ferroelectric orthorhombic hafnia, Mg–vacancy defect pair (Mg(Hf)–V(O)), charge -1, spin 1/2, on the O site with 3 Hf at a mean 2.10 Å, about C1 symmetry, nucleus: O with 2 Hf at 2.00 to 2.08 Å and 1 Mg at 2.12 Å, 3.18 Å from the atom with the most spin
functional: r2SCAN on HSE06 geometries
remark: the electron may be partly the host's own
Voronoi atomic spin population ρ: 0.041 electrons